Calculated properties

compound, space group, system, functional, remark, result
CdNi3O4, Pm-3m, "+1% uniaxial strain along [111], other dimensions held", DFT-PBE, doubtful, spin polarization around the Fermi energy -63.19 %; largest local magnetic moment (spin contribution) 1.664 μ_B
BaSrRu2O6, "Imm2, orthorhombic", -, DFT (LDA), -, spin polarization around the Fermi energy 3.14 %; largest local magnetic moment (spin contribution) 0.584 μ_B
CuIn2SnO6, P-6m2, -, DFT (r2SCAN), doubtful, spin polarization around the Fermi energy -43.31 %
Cu2ZnSnO4, P-3m1, +0.75% biaxial strain in the (0001) plane, DFT-PBEsol, -, spin polarization around the Fermi energy -43.31 %; largest local magnetic moment (spin contribution) 0.169 μ_B; strain energy 0.513 meV atom⁻¹; direction-averaged in-plane stress σ_ip (positive for tension) 0.997 GPa
TiVO4, "Pc, monoclinic", under biaxial strain of +3% in the (010) plane, DFT-PBEsol, "doubtful: the average over energy may be far from the value at the Fermi level itself, and can even change the other way", spin polarization around the Fermi energy 84.47 %
NiCoSeTe, -, 2D sheet, DFT-PBE, -, spin polarization around the Fermi energy 33.72 %; largest local magnetic moment (spin contribution) 1.273 μ_B
Mn3Co3Pt2, P4mm, -1% biaxial strain in the (001) plane, DFT-PBE, not the ground state, spin polarization around the Fermi energy -32.06 %; largest local magnetic moment (spin contribution) 3.455 μ_B; direction-averaged in-plane stress σ_ip (positive for tension) -1.952 GPa
Zr2MoTiSe8, -, 2D sheet, WC, -, spin polarization around the Fermi energy 8.15 %; largest local magnetic moment (spin contribution) 0.290 μ_B